Computed values

Q: What does r2SCAN meta-GGA give for Ge on an Al site at the Σ5 (310)[001] symmetric tilt grain boundary of θ-phase CuAl2 (Al substitutional site, 2.3 Å off the boundary plane, 1 solute/0.91 nm²) (remark: not checked against measurements)?
A: The segregation energy relative to a substitutional site in bulk CuAl2 (negative = favorable segregation) is 0.07 eV.